Simulation summary

Within derived from HSE06, and from the study of doping limits (r2SCAN, against HSE06's band edges), rhombohedral Zn2ScSbO6 (R3) is found to have a Fermi energy range ΔE_F between the two doping limits of 1.34 eV.
Within r2SCAN+U, rhombohedral MgNi4O8 (R3m) is found to have a density of 4.85 g/cc and a formation energy ΔE_cp relative to the most competing phases of 112 meV atom⁻¹.
A (0001)-oriented surface of trigonal Mg3Nb6O11 (P-3m1) was studied in GGA-PBEsol, where its surface formation energy equals 1.5 J/m².
orthorhombic Hf3Ni4Ge4 (Immm) was studied in r²SCAN, where its elastic shear modulus equals 96 GPa and its Young's modulus equals 244 GPa.
monoclinic Cu2TiTe3 (C2/m) was studied in HSE06 with spin-orbit coupling, where its calculated bandgap equals 0.3 eV.
Ta2ZnGa2Al3 (P-4m2) was studied in r²SCAN, where its volume equals 15 Å3/atom.
tetragonal Pt2CuIn (P4/mmm) was studied in r²SCAN, where its √⟨v_F²⟩ equals 7.92 10⁵ m/s, its plasma frequency along the a axis equals 4.61 eV, its plasma frequency along the b axis equals 4.61 eV and its plasma frequency for light polarized along c equals 6.22 eV.
Experiment gives SrTiO3 (Pm-3m) a density of 5.11 g/cm³ (cubic). cubic SrTiO3 was studied in r2SCAN+rVV10, where its density equals 5.14 g/cc, its formation energy ΔE_cp relative to the most competing phases equals -53 meV atom⁻¹ and its crystal binding energy relative to isolated atoms equals 6.61 eV/atom.
Within r²SCAN, hexagonal Ti3PbC2 (P6_3/mmc) (NM calculation) is found to have a density of 7.58 g/cc, a crystal binding energy relative to isolated atoms of 6.16 eV/atom and a total density of states (TDOS) at E_F of 0.343 per eV per atom.
Within HSE, orthorhombic C2O2N2Br2 (P2_12_12_1) is found to have a calculated bandgap of 4.1 eV.
The (213) surface of Ag2HgGeTe4 (I-4) was studied in r2SCAN+rVV10 (remark: may be polar), where its surface formation energy equals 0.4 J/m².
rhombohedral Ti4C3O (R-3m) was studied in r²SCAN, where its E_ads(H) − E_ads(N) (r2SCAN) equals 0.516 eV.